Computed values

TiNbCSi (R3m) (at 10 GPa) was studied in PBE, where its volume per atom equals 13.0 Å³/atom.
N₄Si₂Zr (R3m) (biaxial ε_∥ = +1.2%, (0001) plane) was studied in PBEsol, where its volume per atom equals 10.4 Å³/atom.
zinc-blende beryllium oxide (biaxial ε_∥ = -0.8%, (111) plane) was studied in PBE, where its static dielectric constant equals 7.1. Measurements on unstrained BeO (P63mc) find a static permittivity of 6.5 (ceramic, at 1 MHz).
Within HSE06@PBE, ordered Si₀.₅Ge₀.₅ (P3m1) is found to have a computed band gap of 0.79 eV. In experiments on Si0.5Ge0.5 (alloy, amorphous), the optical gap is 1.43 eV (film, hydrogenated a-Si,Ge:H, about 50 at.% Ge, magnetron sputtered, Tauc plot).
Within rSCAN, BaCaTi2O6 (Fm-3m) (remark: doubtful: it includes the strain energy of another functional's geometry) is found to have an E_f of -3.41 eV atom⁻¹.
Within SevenNet-l3i5 (machine-learned potential), ordered NaCl₀.₂Br₀.₈ (I4/mmm) is found to have an E_f of -1.69 eV atom⁻¹.
Within SevenNet-0 (machine-learned potential), AlB2-type titanium diboride (P6/mmm) ((112̄0) in-plane biaxial strain of -3%, no out-of-plane cell relaxation) (remark: without LO-TO splitting) is found to have an ω_max(Γ) of 952 cm-1.
Within r2SCAN, LiBiO₃ (lithium bismuthate) (R3̄c) (remark: doubtful: it includes the strain energy of another functional's geometry) is found to have an E_f of -1.35 eV atom⁻¹.
Within PBEsol, a 2D sheet of PtS₄Zr is found to have an E_vac − E_VBM of 5.92 eV.
ilmenite-type CoMnO₃ (biaxial ε_∥ = +1.6%, (0001) plane) was studied in MACE-MPA-0 (machine-learned potential) (remark: not the ground state), where its elastic strain energy equals 4.882 meV per atom and its avg. in-plane stress (+ = tension) equals 4.639 GPa.
Within PBEsol, MoNTi (Fdd2) is found to have a volume per atom of 11.8 Å³/atom.
Ir₃O₈W (C2/m) (biaxial ε_∥ = -1.5%, (100) plane) was studied in PBEsol, where its volume per atom equals 10.7 Å³/atom.
Within HSE06@PBE, Al₂As₆Ga₃In (Cm) is found to have a computed direct gap E_g,dir of 1.244 eV.
CoGe₂HfSi₂ (C2) (at 5 gigapascals) was studied in PBEsol, where its volume per atom equals 14.3 Å³/atom.
Within PBEsol, CaHfNaNbO₆ (F4̄3m) is found to have a volumetric mass density of 5.537 g/cm^3, an average nearest-neighbor distance of 2.148 Å, a unit cell dimension a of 8.023 Å and a Na-site bond length averaged over the 12 nearest neighbours of 2.837 Å.
Within PET-OMat-S (machine-learned potential), cubic zinc sulphide (biaxial ε_∥ = -0.75%, (110) plane) is found to have an elastic strain energy of 0.947 meV per atom and an avg. in-plane stress (+ = tension) of -1.025 GPa.
MgZnSe2 (Cm) was studied in PBE+D3, where its volume per atom equals 24.7 Å³/atom.
Within PW91, Sr2H2ClBr (P4mm) is found to have a computed direct gap E_g,dir of 4.083 eV.
Au₃In₃N₂Sb₂ (P4mm) (at 2 gigapascals) was studied in PBEsol, where its computed band gap equals 0.00 eV.
Within PET-OMat-S+D3(BJ) (machine-learned potential), S₈Sn₃Zr (R3̄m) is found to have an E_f of -0.77 eV atom⁻¹.
AgAu₃Cd₃Co (P4mm) (ε = -2.4% along [001], all other strain components zero) was studied in PBE, where its net magnetization equals 0.17 Bohr magnetons per atom.
Within PBEsol, Ga2AlInAs3Sb (Pmm2) is found to have a D(E) averaged from about 0.2 eV below to about 0.2 eV above E_F of 0.015 states/eV per atom.
Within PBEsol, Cr₂Te₃ (chromium(III) telluride) (P3̄1c) ((0001) in-plane biaxial strain of +3%, no out-of-plane cell relaxation) is found to have a computed band gap of 0.00 eV.
A 2D sheet of Nb₃Se₄ was studied in rSCAN (remark: doubtful: it includes the strain energy of another functional's geometry), where its E_f equals -0.63 eV atom⁻¹.
Within PBE, ordered Hg₀.₅Zn₀.₅Se (P3m1) is found to have a unit cell dimension a of 4.220 Å, a unit-cell parameter c of 6.999 Å, a volumetric mass density of 6.522 g/cm^3 and an average nearest-neighbor distance of 2.544 Å.
Within GFN1-xTB (tight binding), CoNi₄Si₁₀ (Immm) ((100) in-plane biaxial strain of -3%, no out-of-plane cell relaxation) is found to have an elastic strain energy of 20.68 meV per atom and an avg. in-plane stress (+ = tension) of -8.388 GPa.
Within r2SCAN, Al₅As₅GaP (Cm) (remark: doubtful) is found to have a conduction-band effective mass of 0.33 m₀.
Within PBEsol, calcite calcium carbonate (R3̄c) (at 4 gigapascals) is found to have a lowest zone-centre optic mode frequency (negative when imaginary) of 68.36 cm-1, a mean clamped-ion dielectric constant of 2.851, an orientationally averaged refractive index in the long-wavelength limit of 1.688 and a refractive index difference n_e − n_o of -0.200. Experimentally, CaCO3 (R-3c) at ambient pressure has a size of the birefringence of 0.172 (chalk pigment). Experimentally, CaCO3 (calcite, R-3c) at ambient pressure has an electronic permittivity of 2.182 (along c, extrapolated from visible refractive index, refractive index dispersion). Experimentally, CaCO3 (chalk, R-3c) at ambient pressure has a refractive index of 1.58 (powder, average index).
Within PET-OMat-S (machine-learned potential), Fe₃Mn (R3̄m) (biaxial ε_∥ = -1%, (112̄0) plane) is found to have an elastic strain energy of 2.300 meV per atom and an avg. in-plane stress (+ = tension) of -3.453 GPa.
GeO₈Si₂Sn (Cmm2) (biaxial ε_∥ = -1%, (001) plane) was studied in PBEsol, where its conduction-band effective mass equals 0.32 m₀.
Co₃Pd (P4/mmm) was studied in PBEsol, where its computed band gap equals 0.00 eV.
Within MACE-MPA-0+D3(BJ) (machine-learned potential), Hf₂MgO₆Zn (R3) is found to have a bulk modulus B_0 of 155 GPa.